Simulation summary

* Sc4ZrAg5 (P4/mmm, No. 123): BEEF-vdW cell volume per atom 21 Å³ per atom
* CsMnOSe (P4/nmm), on the lattice of TlMnOSe: DFT (r2SCAN) mean distance to the closest neighbouring atom 2.382 Å, mean distance between the cesium site and the 8 closest atoms 3.086 Å
* Ti3Ir (Immm, No. 71): DFT-PBEsol lowest ω_opt(Γ) (< 0 if imaginary) 148.2 1/cm
* Ba2Sc2O5 (C2/m, No. 12): DFT (r2SCAN) mean distance between the barium site and the 7 closest atoms 2.820 Å
* Zn2Si2Bi3Sb (C2, No. 5): DFT-PBEsol K_0 48 GPa
* Zn3Hg2S4Te (Imm2, No. 44), +1.6% (001) biaxial strain: DFT-PBEsol cell volume per atom 23 Å³ per atom
* CoNi4Cu3 (P2/m, No. 10): PBEsol+SOC calculated band gap 0.0 eV
* MgZn2InGaO6 (Pm, No. 6), (001) biaxial strain, ε_∥ = +1.5%, ε_⊥ = 0: DFT-PBEsol hole conductivity effective mass (directional harmonic mean) 0.828 m_e, energy difference ΔE with respect to the unstrained lattice 5.631 meV per atom, average in-plane stress (tensile positive) 5.191 GPa
* Co8Mn3AlGa4 (Pm-3m, No. 221): WC D(E) averaged from about 0.4 eV below to about 0.4 eV above E_F 0.687 states/eV per atom, spin polarization around the Fermi energy 55.35 %, largest on-site spin moment 2.634 Bohr magnetons
* V3CuN (Pm-3m, No. 221): rSCAN D(E) averaged from about 0.2 eV below to about 0.2 eV above E_F 0.954 states/eV per atom
* Rb2NaBi (P63/mmc, No. 194), at the lattice parameters of K2NaBi: B3LYP calculated band gap 1.0 eV
* C5H5ClIAs (P21/m, No. 11), at a pressure of 3 GPa: TASK calculated lowest direct bandgap 2.847 eV
* shandite-type Rh3Pb2S2, +1.6% (0001) biaxial strain: optB88-vdW cell volume per atom 20 Å³ per atom
* Ca2V2Ni11Pd (I4/mmm), at 6 GPa: DFT (r2SCAN) cell volume per atom 12 Å³ per atom
* Ga2As2Se3Te3 (P2/m, No. 10), at the lattice parameters of Ga2Sb2Se3Te3: r2SCAN+D3(BJ) Debye temperature derived from elastic moduli 157.1 K
* K2ScInO4 (P-6m2, No. 187): hybrid DFT (HSE06) effective mass of electrons 0.49 m_e